HSE06 on r2SCAN geometries gives an O atom (bonded to 2 In, 1 Ga and 1 Zn at 1.91 to 2.30 Å) in a-InGaZnO4 model prepared by cooling at 270 K/ps (melt-quench model no. 1, without defects) (remark: such values missed their lab check; a learned potential made the glass) a quadrupole coupling C_Q of ¹⁷O of -2.55 MHz.
r2SCAN gives an O atom (bonded to 3 In and 1 Zn at 2.06 to 2.27 Å) in amorphous InGaZnO_x (In/Ga/Zn molar ratio 5/1/6) (melt-quench model no. 1, without defects) (remark: such values missed their lab check; a learned potential made the glass) a quadrupole coupling C_Q of ¹⁷O of -1.05 MHz and a field-gradient asymmetry η of 0.44.
HSE06 on r2SCAN geometries gives an O atom (bonded to 2 Ga and 1 Zn at 1.79 to 1.99 Å) in amorphous InGaZnO_x (In/Ga/Zn molar ratio 2/1/2) (melt-quench model no. 4, without defects) (remark: such values missed their lab check; a learned potential made the glass) a quadrupole coupling C_Q of ¹⁷O of -4.68 MHz.
HSE06 on r2SCAN geometries gives an O atom (bonded to 2 Ga and 1 Zn at 1.84 to 1.99 Å) in amorphous InGaZnO_x (In/Ga/Zn molar ratio 1/2/1) (melt-quench model no. 1, without defects) (remark: such values missed their lab check; a learned potential made the glass) a quadrupole coupling C_Q of ¹⁷O of 5.38 MHz.
LAK on r2SCAN geometries gives an O atom (bonded to 1 In, 1 Ga and 2 Zn; 2.61 Å from the defect) at an O vacancy holding one H (charge +1; as H on metal; the missing O was bonded to 2 In and 2 Ga; nearest metals Ga at 1.8 Å, Ga at 2.1 Å, In at 2.5 Å, In at 2.5 Å and Zn at 3.2 Å) in amorphous In-Ga-Zn oxide (In:Ga:Zn = 4:2:3) (remark: such values missed their lab check; a learned potential made the glass) a quadrupole coupling C_Q of ¹⁷O of 3.89 MHz.
r2SCAN with semicore states predicts that an O atom (bonded to 1 In, 1 Ga and 1 Zn at 1.81 to 2.07 Å) in amorphous InGaZnO_x (In/Ga/Zn molar ratio 2/2/1) (melt-quench model no. 4, without defects) (remark: such values missed their lab check; a learned potential made the glass) has a quadrupole coupling C_Q of ¹⁷O of -4.92 MHz.
LAK on r2SCAN geometries predicts that an O atom (bonded to 4 In; 3.38 Å from the defect) at interstitial H (charge +1; as a hydroxyl; nearest metals In at 2.6 Å, Zn at 2.6 Å, In at 2.7 Å, In at 2.9 Å and In at 3.0 Å) in amorphous In-Zn-O with In:Zn = 1:1 (remark: such values missed their lab check; a learned potential made the glass; includes a lasting rearrangement of the glass) has a quadrupole coupling C_Q of ¹⁷O of -2.69 MHz.
HSE06 on r2SCAN geometries gives an O atom (bonded to 3 In at 2.08 to 2.17 Å) in amorphous In-Ga-Zn oxide (In:Ga:Zn = 3:1:1) (defect-free, quenched sample 3) (remark: such values missed their lab check; a learned potential made the glass) a quadrupole coupling C_Q of ¹⁷O of -4.32 MHz.